At the N12-SX level, Hf$_{4}$PtS$_{10}$ in C2/m shows a calculated minimum vertical band gap of 2.130 eV.

According to HSE03, the (010) surface of CuAlSTe in Cc (7.9 Å film) has a calculated bandgap energy of 2.14 eV.

At the r²SCAN+D3(BJ)-ATM+SOC level, substitutional germanium on the aluminum site (next to 1 As and 3 Sb) in ordered In$_{0.25}$Al$_{0.75}$As$_{0.25}$Sb$_{0.75}$ in Amm2 (sublattice concentration 1/12) (remark: doubtful: it includes the strain energy of another functional's geometry) shows a substitutional energy of 1.49 eV.

According to DFT-PBEsol, the antifluorite Mg$_{2}$C (111) surface (9.4 Å slab) has an E$_{vac}$ − E$_{CBM}$ of 2.38 eV.